{"formula": "the aqueous cleavage of the In-N bond of In(OH)F(H2O)-NHIn(OH)2(H2O) (a cluster model of InN) by HF", "case": "3 further explicit waters, etchant at 1 mol/L, a path on which the metal first binds the new group", "xc": "ωB97M-V/C-PCM//B3LYP-D4", "remark": "this method missed its lab check; the change with temperature is unreliable; the metal has fewer neighbors than in many solids, so may react far more easily than its film; the metal may hold too few waters; ωB97M-V's barriers on metals are below measured ones; forms with a further bridge, which can be much lower, were left out", "log10 of the Eyring rate per bond in s⁻¹ (80 °C, 1 mol/L of etchant)": 2.1}
{"formula": "Ge–Ge bond breaking in GeH(GeH3)(OH)–GeH3 by hydrolysis under acid (H3O⁺) in aqueous medium, a molecular model of germanium", "case": "3 additional explicit water molecules, 1 M etchant, direct pathway without adduct formation", "xc": "LC-ωPBE-D3(BJ)/SMD//B3LYP-D4", "remark": "this method missed its lab check; the change with temperature is unreliable; probably too high, as the hydronium must stay beside the bond; ωB97M-V's barriers for Ge and SiGe are far above those from measured etch rates", "log10 of the Eyring rate per bond in s⁻¹ (80 °C, 1 mol/L of etchant)": -15.9, "log10 of the Eyring rate per bond in s⁻¹ (160 °C, 1 mol/L of etchant)": -12.4}
{"formula": "the aqueous oxidation of the Si-H bond of SiH2(GeH3)-H (a cluster model of SiGe) by ClO⁻", "case": "3 further explicit waters, etchant at 1 mol/L, multistep oxidation", "xc": "PBE0-D3(BJ)/SMD//B3LYP-D4", "remark": "this method missed its lab check; the change with temperature is unreliable; only the oxidant's O transfer was searched, and its Cl transfer may be much faster", "log10 of the Eyring rate per bond in s⁻¹ (80 °C, 1 mol/L of etchant)": 1.2}
{"formula": "aqueous-phase scission of the silicon–oxygen bond in Si(OH)2F-OSi(OH)3 (a molecular model for SiO2) by the HF2⁻ ion", "case": "2 additional explicit water molecules, 1 M etchant, associative mechanism", "xc": "ωB97M-V/C-PCM//B3LYP-D4", "remark": "this method missed its lab check; the change with temperature is unreliable", "log10 of the Eyring rate per bond in s⁻¹ (80 °C, 1 mol/L of etchant)": 6.8}
{"formula": "the aqueous cleavage of the Si-Si bond of Si(OH)-Si at a corner of a ten-atom cage cut from silicon and capped with H, as on a (111) face (a cluster model of silicon) by acid hydrolysis with H3O⁺", "case": "3 further explicit waters, etchant at 1 mol/L, direct path with no adduct", "xc": "PBE0-D3(BJ)/SMD//B3LYP-D4", "remark": "this method missed its lab check; the change with temperature is unreliable; probably too high, as the hydronium must stay beside the bond", "log10 of the Eyring rate per bond in s⁻¹ (80 °C, 1 mol/L of etchant)": -12.0, "log10 of the Eyring rate per bond in s⁻¹ (160 °C, 1 mol/L of etchant)": -9.5}
{"formula": "the aqueous cleavage of the Ge-O bond of Ge(SiH3)3-OH (a cluster model of SiGe) by water", "case": "3 further explicit waters, in pure water, direct path with no adduct", "xc": "ωB97M-V/C-PCM//B3LYP-D4", "remark": "this method missed its lab check; the change with temperature is unreliable", "log10 of the Eyring rate per bond in s⁻¹ (80 °C, in pure water)": -4.7, "log10 of the Eyring rate per bond in s⁻¹ (160 °C, in pure water)": -3.0}
{"formula": "neutral Si–O bond hydrolysis in SiH2(GeH3)–OH (SiGe cluster model) in water", "case": "model with 3 extra explicit waters, reacting associatively in pure water", "xc": "DLPNO-CCSD(T)/CBS//B3LYP-D4 plus ωB97M-V/SMD solvation", "remark": "this method missed its lab check; the change with temperature is unreliable", "log10 of the Eyring rate per bond in s⁻¹ (80 °C, in pure water)": -4.4, "log10 of the Eyring rate per bond in s⁻¹ (160 °C, in pure water)": -2.8}
{"formula": "the aqueous cleavage of the Si-N bond of SiF3-NHSi(NH2)3 (a cluster model of silicon nitride) by water (helped by H3PO4)", "case": "3 further explicit waters, etchant at 1 mol/L, associative path", "xc": "LC-ωPBE-D3(BJ)/SMD//B3LYP-D4", "remark": "this method missed its lab check; the change with temperature is unreliable; ωB97M-V's Si-N barriers are far below those from measured etch rates", "log10 of the Eyring rate per bond in s⁻¹ (80 °C, 1 mol/L of etchant)": 9.0, "log10 of the Eyring rate per bond in s⁻¹ (160 °C, 1 mol/L of etchant)": 9.0}